Simulation summary

tetragonal Hf2TiRh3 (P4/mmm, tetragonal); LDA; electronic DOS in a window of about ±0.2 eV centered on the Fermi energy 0.964 states/eV per atom
tetragonal HfAu6Ga (P4/mmm, tetragonal); WC; electronic DOS in a window of about ±0.2 eV centered on the Fermi energy 0.411 states/eV per atom
tetragonal Mg2Rh2P (P4/mbm, tetragonal); HSEsol; electronic DOS in a window of about ±0.2 eV centered on the Fermi energy 0.331 states/eV per atom
orthorhombic TaMo2VSi4 (Pmm2, orthorhombic); HSE06; electronic DOS in a window of about ±0.2 eV centered on the Fermi energy 0.399 states/eV per atom
rock-salt zinc telluride; r²SCAN; electronic DOS in a window of about ±0.2 eV centered on the Fermi energy 0.467 states/eV per atom; mean Fermi velocity ⟨vF⟩ 6.143 10⁵ m/s
V3Re5 (P4/mmm); r²SCAN; electronic DOS in a window of about ±0.2 eV centered on the Fermi energy 0.712 states/eV per atom
Ti2VMoN2 (Imm2); HSE06; electronic DOS in a window of about ±0.2 eV centered on the Fermi energy 0.438 states/eV per atom
trigonal TiWCrC3 (P3m1, trigonal); WC; electronic DOS in a window of about ±0.2 eV centered on the Fermi energy 0.498 states/eV per atom; degree of spin polarisation around EF 27.20 %; maximum atom-resolved spin moment 1.730 μ_B
CoNiSn4 (P4/mmm); r²SCAN+rVV10; electronic DOS in a window of about ±0.2 eV centered on the Fermi energy 0.311 states/eV per atom
TiRhCu2 (I4/mmm); HSE06; electronic DOS in a window of about ±0.2 eV centered on the Fermi energy 0.308 states/eV per atom; mean Fermi velocity ⟨vF⟩ 5.082 10⁵ m/s
VRhSb (F-43m), at 5 GPa; HSE06; electronic DOS in a window of about ±0.2 eV centered on the Fermi energy 0.449 states/eV per atom; degree of spin polarisation around EF 39.84 %; maximum atom-resolved spin moment 1.464 μ_B
Hf3Te2 (I4/mmm), -0.75% biaxial strain in the (001) plane; r²SCAN; electronic DOS in a window of about ±0.2 eV centered on the Fermi energy 0.401 states/eV per atom